First-principles data

We ran transition-state theory on rev-vdW-DF2//r²SCAN+rVV10 on the reaction HfCl4 → HfCl3* + Cl* at a full inhibitor layer of pinacolborane (bound by HBpin → BC6H12O2* + ½ H2; 2.7 per nm²), less one molecule per cell, on clean W(110) (1.48 nm² surface unit cell, gas-phase pressure of 10 Pa) (remark: not checked against measurements; the inhibitors move aside, over an unknown barrier; the product can fall back, so it assumes a further step that takes 1 s; with estimated vibrations) and found that its log10 of the net rate per site in s⁻¹ at 150 °C, ignoring competing reactions is -2.3, its log10 of the net rate per site in s⁻¹ at 250 °C, ignoring competing reactions is -1.7 and its log10 of the net rate per site in s⁻¹ at 350 °C, ignoring competing reactions is -1.4. We ran transition-state theory on r²SCAN+rVV10 on the reaction O-[C3H9Si]* + LaCp3 → O-La(C5H5)2* + [C3H9Si]C5H5 (LaCp3 = tris(cyclopentadienyl)lanthanum) at a full inhibitor layer of (dimethylamino)trimethylsilane (bound by SiMe3(NMe2) + H* → SiC3H9* + C2H7N; 2.8 per nm²) on OH-terminated amorphous SiO2 (4.1 OH nm⁻²) (1.45 nm² surface unit cell, gas-phase pressure of 10 Pa) (remark: not checked against measurements; a higher saddle may lie on the way; from a constrained structure, not a true saddle; one patch of a glass that a learned potential made; the slab has a lower form; the true top may be higher; with estimated vibrations) and found that its log10 of the net rate per site in s⁻¹ at 150 °C, ignoring competing reactions is -21.2, its log10 of the net rate per site in s⁻¹ at 250 °C, ignoring competing reactions is -17.5 and its log10 of the net rate per site in s⁻¹ at 350 °C, ignoring competing reactions is -14.9. When the reaction [CH3O3S]* + Ru(tmm)(CO)3 → [CH3O3S]Ru(tmm)(CO)2* + CO (Ru(tmm)(CO)3 = tricarbonyl(trimethylenemethane)ruthenium) at a full inhibitor layer of methanesulfonic acid (bound by MeSO3H → CH3SO3* + ½ H2; 5.6 per nm²) on bare TiN(100) surface (surface cell area 1.78 nm²) is calculated with rev-vdW-DF2//r²SCAN+rVV10 (remark: not checked against measurements), the transition-state energy referenced to the reactants at infinite separation is 1.55 eV, the reaction energy before product desorption, relative to the separated reactants is 1.27 eV and the reaction energy to the fully separated products, referenced to the separated reactants is 1.41 eV. When the reaction [C6H5O3P]H* + Hf(NMe2)4 → [C6H5O3P]Hf(NMe2)3* + HNMe2 (Hf(NMe2)4 = tetrakis(dimethylamido)hafnium) at a full inhibitor layer of phenylphosphonic acid (bound by PhPO3H2 + OH* → PC6H5O3* + H* + H2O; 3.3 per nm²) on OH-terminated amorphous HfO2 (6.7 OH nm⁻²) (1.19 nm² surface unit cell, gas-phase pressure of 10 Pa) is calculated with transition-state theory on optB88-vdW//r²SCAN+rVV10 (remark: not checked against measurements; from a constrained structure, not a true saddle; one patch of a glass that a learned potential made; the separated products may be too high; the top may be a constrained point on the way into the layer; with estimated vibrations), the log10 of the net rate per site in s⁻¹ at 150 °C, ignoring competing reactions is -4.8, the log10 of the net rate per site in s⁻¹ at 250 °C, ignoring competing reactions is -4.9 and the log10 of the net rate per site in s⁻¹ at 350 °C, ignoring competing reactions is -5.0. When the reaction C8H17S* + H2O → OctSH + OH* at a full inhibitor layer of 1-octanethiol (bound by OctSH → C8H17S* + ½ H2; 5.7 per nm²) on clean Ru(0001) (1.57 nm² surface unit cell, gas-phase pressure of 10 Pa) is calculated with transition-state theory on rev-vdW-DF2//r²SCAN+rVV10 (remark: r2SCAN+rVV10 missed its lab check on layers' densities and losses; the loss may only thin the layer), the log10 of the net rate per site in s⁻¹ at 150 °C, ignoring competing reactions is -21.3, the log10 of the net rate per site in s⁻¹ at 250 °C, ignoring competing reactions is -15.6, the log10 of the net rate per site in s⁻¹ at 350 °C, ignoring competing reactions is -12.2 and the log10 of the net rate per site in s⁻¹ at 450 °C, ignoring competing reactions is -10.2. When TiBr4 adsorbed on a full inhibitor layer of aniline (bound by aniline → C6H6N* + ½ H2; 5.4 per nm²) on clean Cu(111) (1.48 nm² surface unit cell, gas-phase pressure of 10 Pa) is calculated with transition-state theory on r²SCAN+rVV10 (remark: not checked against measurements; with estimated vibrations), the log10(equilibrium coverage) of the molecularly adsorbed species at 400 °C, as a fraction of sites and with reactions neglected is -10.7.